Calculated properties

## F on O's site in amorphous InGaZnO4, at an O site originally bonded to Ga at 1.90 Å, Zn at 2.13 Å, In at 2.18 Å, In at 2.25 Å
HSE results
remark: a learned potential made the glass; not checked against measurements; one site in one model
transition level (1+/1-) below Ec: -0.55 eV